the gas-phase ligand exchange Ti(N(CH3)2)2Cl2 + BH3 → TiH(N(CH3)2)2Cl + BH2Cl was studied in collision-limit rate theory on ωB97M-V//ωB97X-D3(BJ) (remark: not checked against measurements; no saddle was found, and the real rate may be far lower), where its log10 of an upper bound on the rate constant in cm³ molecule⁻¹ s⁻¹ (100 °C, high-pressure limit) equals -20.8, its log10 of an upper bound on the rate constant in cm³ molecule⁻¹ s⁻¹ (200 °C, high-pressure limit) equals -18.1, its log10 of an upper bound on the rate constant in cm³ molecule⁻¹ s⁻¹ (300 °C, high-pressure limit) equals -16.4 and its log10 of an upper bound on the rate constant in cm³ molecule⁻¹ s⁻¹ (400 °C, high-pressure limit) equals -15.2.
A Cl atom (in BCl2; bonded to B, and to Al of the surface) of reacted BCl3 (split into BCl2 (on Al and O) and Cl (on Al)) on clean amorphous Al2O3 (coverage 0.90 per nm²) was studied in r²SCAN ΔSCF on r²SCAN+rVV10 geometries (remark: not checked against measurements; one small patch, and a learned potential made the glass; other products may be lower), where its core-level Cl 2p3/2 binding-energy shift (relative to Cl bonded to B in gaseous BCl3) equals -1.04 eV, its initial-state part of the Cl 2p3/2 shift (relative to Cl bonded to B in gaseous BCl3) equals 0.13 eV and its final-state (screening) part of the Cl 2p3/2 shift (relative to Cl bonded to B in gaseous BCl3) equals -1.17 eV.
Within HSE06, an N vacancy complexed with added hydrogen near the interface of a Si3N4 film with its Si(001) substrate (0.3 Å into the amorphous Si3N4 from interface 1) (remark: one site in one model; the defect moves or rebonds away from this site; includes a wider rearrangement of the stack; not checked against measurements) is found to have a binding energy (positive if bound) relative to a free H atom (charge +1 before and after) of 1.32 eV.
A gain peak (mostly the umbrella of CH3 bonded to Pt; the higher in wavenumber of 2 such) in the infrared difference spectrum (after less before, reacting groups only, field normal to the surface, 20 cm-1 line width) of the step Pt(MeCp)Me3 → C9H15Pt* + H* (Pt(MeCp)Me3 dissociates at a C-H bond of the ring's methyl) on O/Ir(111) at θ = 1/4 ML, fcc hollow sites, (2×2) (1.0 nm² cell) was studied in r²SCAN+rVV10 (remark: not checked against measurements; the product may have lower forms), where its infrared intensity gained (per cell, as that of one line of the same height) equals 33 km/mol.
a free-standing (110) film of 6 cation layers cut from rutile (P42/mnm) TiO2 (2×1 cell, bare, doped with 2 Y for Ti and 1 O vacancy per 38 Å² cell, dopants in the outermost cation layer) was studied in one-shot HSE06 on r²SCAN+rVV10 orbitals and geometries (remark: not checked against measurements; includes a lasting rearrangement of the host), where its solution energy (taking up bixbyite Y2O3 and giving off rutile TiO2) equals 0.330 eV per Y.
the gas-phase dissociative electron attachment e⁻ + SbH(iPr)2 → Sb(iPr)2 + H⁻ was studied in r²SCAN-D4//ωB97X-D3(BJ) (remark: not checked against measurements), where its thermochemical threshold energy at 0 K equals 2.08 eV.
Within r2SCAN, zinc diffusing interstitially in Ti (P63/mmc, #194) (remark: not checked against measurements; activation energies built on it missed their lab check) is found to have a migration barrier (in all three dimensions) of 0.51 eV and a migration barrier as a true interstitial, never resting on a host atom's site of 0.20 eV.
the reaction Cu(cyclo[CH2CH2CHCHCH2CHCHCH])* → Cu* + cyclo[CH2CH2CHCHCH2CHCHCH]* on Al/Cu-terminated η2-CuAl(001) (axes b < c < a) was studied in r²SCAN+rVV10//rev-vdW-DF2 (remark: the same calculation in rev-vdW-DF2 missed its lab check; the saddle has no imaginary mode on a rigid slab), where its activation barrier from the adsorbed reactant equals 0.46 eV.
Within RPBE on r²SCAN+rVV10 geometries, the short-circuited CoSi2/o-Hf0.5Zr0.5O2/CoSi2 heterostructure (polar Pca2_1 phase, Co-terminated electrodes, all layers (001)-oriented) (8 cation planes thick, ordered alloy, fluorite-type CoSi2 strained to fit the film, abrupt single-domain model, polarization counted from cubic fluorite) (remark: the same calculation in HSE06 missed its lab check; the electrode is strained by up to 5.1%) is found to have an electron barrier (interface that the polarization points away from) of 1.26 eV and a hole barrier (interface that the polarization points toward) of 1.41 eV.
Within HSE06 ΔSCF on r²SCAN geometries, an In atom (with a share of the trapped electrons; neighbours O at 2.17, 2.18, 2.19 and 2.20 Å; nearest metal Ga at 2.63 Å; 1.56 Å from the defect) at an O vacancy (charge 0; the missing O was bonded to 1 In, 2 Ga and 1 Zn; nearest metals In at 1.6 Å, Ga at 1.7 Å, Ga at 2.3 Å, Zn at 2.8 Å and Ga at 3.4 Å) in amorphous In-Ga-Zn-O (In:Ga:Zn = 2:3:1) (remark: not checked against measurements; a learned potential made the glass) is found to have a core-level In 3d binding-energy shift (relative to its element's mean in the defect-free film) of -0.45 eV.
Within ωB97X-D3(BJ), the transition state of the gas-phase protolysis Co(CH2CHCH2)(CO)3 + (CH3)3CNH2 → Co((CH3)3CNH)(CO)3 + CH3CHCH2 (singlet path) is found to have a magnitude of the imaginary frequency of 1409 cm-1 and a total Hirshfeld charge on the first reactant's atoms of -0.06 e.
Within DD-r²SCAN, a pair made of a silicon atom occupying an aluminum lattice site and a calcium atom occupying an aluminum lattice site in wurtzite AlN (in its lowest form at each charge) (remark: not checked against measurements) is found to have a relaxation volume (charge 0) of 8.6 Å³, a slope of the formation energy with tensile biaxial strain in the (001) plane (charge 0) of -232 meV/%, a slope of the formation energy with tensile strain under uniaxial stress along [100] (charge 0, minimum over orientations) of -106 meV/% and a slope of the formation energy with tensile strain under uniaxial stress along [100] (charge 0, maximum over orientations) of -71 meV/%.
monoclinic (P21/c) HfO2 with Y on 6.25% of the cation sites and W on 3.12% of the cation sites (stress-free, one quasi-random Hf29Y2WO64 cell) was studied in r²SCAN+rVV10, where its effective coordination number of O equals 3.4 and its mean bond length of O equals 2.125 Å.
Within PBEsol on r²SCAN geometries, vacancy-assisted germanium migration in RuSi (Pm-3m, #221) (on Ru's site, paired with a vacancy of Ru) (remark: not checked against measurements; may not be converged with the cell's size) is found to have a solute-vacancy binding energy (positive if they attract) of 0.30 eV.
An ordered monolayer of the thiol C10H5F17S (R-SH → RS* + H*, R = 1H,1H,2H,2H-perfluorodecyl, H* on a surface anion) on bare hexagonal La2O3(0001) (2.49 molecules per nm², 1 per cell) was studied in optB88-vdW on rev-vdW-DF2 geometries (remark: not checked against measurements; includes a rearrangement of the surface), where its reaction energy per molecule (from the uncoated surface and the gas, negative if favourable) equals -2.21 eV.
An oxygen interstitial in ZB InP (charge 0, C1 but nearly Cs symmetry) was studied in r2SCAN (remark: the defect has a further local mode, which wasn't calculated), where its bond length O-P (at the defect, 64-site cell, one k-point) equals 1.583 Å and its net spin moment equals 0 μB.